DFT results

PBEsol run on orthorhombic BaPb₂F₆ (Immm) finished: average volume per atom = 17.8 Å³ per atom
MACE-MPA-0 (machine-learned potential) run on orthorhombic MoSiC₂ (Pmn2₁) finished: average volume per atom = 11.6 Å³ per atom
PET-MAD-S 1.6+D3(BJ) (machine-learned potential) run on Ga5P3As2 (Imm2) finished: average volume per atom = 20.9 Å³ per atom
PET-OMAD-S+D3(BJ) (machine-learned potential) run on rhombohedral GeNH₆F (R3m) finished: average volume per atom = 9.8 Å³ per atom
r2SCAN+SOC run on tetragonal AgPdSn₂ (P4/mmm) finished: average volume per atom = 20.5 Å³ per atom
HSE06+D3(BJ) run on monoclinic YLu₂F₃Br₆ (C2/m), +0.5% [001] uniaxial strain finished: average volume per atom = 27.0 Å³ per atom
r2SCAN+D3(BJ) run on monoclinic AlInGa₂O₆ (Cm) finished: average volume per atom = 10.9 Å³ per atom
r²SCAN run on tetragonal ZrTi₃Ge₂ (I4mm) finished: average volume per atom = 17.2 Å³ per atom
LDA run on tetragonal TiNiCu₂ (P4/nmm) finished: average volume per atom = 11.7 Å³ per atom
r2SCAN-L run on SrLaAgAl (F-43m) finished: average volume per atom = 29.0 Å³ per atom
PBEsol run on Fr4AgAu3S4 (C2/m) finished: average volume per atom = 34.3 Å³ per atom
TPSS run on cubic Y₆InBiO₂ (Fm3̄m) finished: average volume per atom = 21.8 Å³ per atom
PET-OMat-S (machine-learned potential) run on InAl3Sb4 (I-42m) finished: average volume per atom = 31.7 Å³ per atom
r²SCAN run on tetragonal YCu₄Si₂ (I4/mmm) finished: average volume per atom = 13.9 Å³ per atom
r2SCAN-L run on hexagonal Ti₂PtPdGa₂ (P6̄m2), external pressure of 12 GPa finished: average volume per atom = 14.3 Å³ per atom
LDA run on cubic NaCaP (F4̄3m) finished: average volume per atom = 24.1 Å³ per atom
HISS run on orthorhombic ZrSc (Pmma), 3/3 SL finished: average volume per atom = 24.5 Å³ per atom
PBEsol run on CaMgC4 (Cmmm) finished: average volume per atom = 14.8 Å³ per atom
optB88-vdW run on SnGeSSe (Pmmn), at 0.5 GPa finished: average volume per atom = 25.1 Å³ per atom
HSE06 run on tetragonal CdPbGe₂P₄ (I4̄) finished: average volume per atom = 24.2 Å³ per atom
PET-MAD-S 1.6 (machine-learned potential) run on rhombohedral CaPbSe₂ (R3̄m) finished: average volume per atom = 28.0 Å³ per atom
PET-OMAD-S (machine-learned potential) run on orthorhombic Sr₄Pd₄SbAs₃ (Imm2) finished: average volume per atom = 24.0 Å³ per atom
r²SCAN run on Mg2Sc2Ni (I4/mmm) finished: average volume per atom = 20.1 Å³ per atom
r²SCAN run on Cu3VS3Se (R3m) finished: average volume per atom = 20.0 Å³ per atom
HSE06 run on tetragonal Ru₂PtPd (P4/mmm) finished: average volume per atom = 14.0 Å³ per atom
r2SCAN+rVV10 run on rhombohedral TiPdPtTe₃Se₃ (R3) finished: average volume per atom = 24.7 Å³ per atom
MACE-MPA-0 (machine-learned potential) run on Hf3TiIn (Imm2), +3% uniaxial strain along [100] finished: average volume per atom = 21.4 Å³ per atom
PBEsol run on Cs5CuO2Te (P4/mmm) finished: average volume per atom = 36.2 Å³ per atom
WC run on NaIBr2 (P63/mmc) finished: average volume per atom = 38.0 Å³ per atom
r²SCAN run on CaLa2SiN (P4/mmm) finished: average volume per atom = 24.1 Å³ per atom
HSE06 run on tetragonal Al₃W₂V (P4/mmm) (remark: doubtful: the cell isn't fully relaxed) finished: average volume per atom = 14.7 Å³ per atom
MACE-MPA-0 (machine-learned potential) run on ZrAuAl (P-6m2) finished: average volume per atom = 18.6 Å³ per atom